DFT results

Crystal, Case, Functional, Remark, Result
wurtzite GaN, "tantalum interstitial defect, charge +3, atom: Ta with 5 N at 1.97 to 2.72 Å and 1 Ga at 2.42 Å, part of the defect", PBEsol ΔSCF on r²SCAN geometries, "such values missed their lab check, which had only other elements; metastable, as the same atoms form a lower defect; the frozen core may make Ta's shifts 10 to 20% too large", Ta 4f core-level binding energy shift relative to substitutional Ta on the Ga site in charge state +2 -0.30 eV
amorphous HfO2 between TaN(001) electrodes with 4.8 more O per nm², Ta atom (bonded to 6 N at 1.85 to 2.66 Å; bonded to the added N; 0.3 Å outside the electrode's outer plane) at N on O's site (2.1 Å into the amorphous HfO2 from the electrode's outer plane) in a stack, PBEsol ΔSCF on r²SCAN geometries, "atoms' shifts narrowly missed their lab check; one small model of the interface; the stack has a lower, rebuilt form; includes a wider rearrangement of the stack", "Ta 4f BE shift vs. the same atom without the defect 0.17 eV; initial-state term of ΔEB(Ta 4f) relative to the same atom in the defect-free model -0.14 eV; Ta 4f chemical shift due to final-state effects, relative to the same atom in the defect-free system 0.31 eV"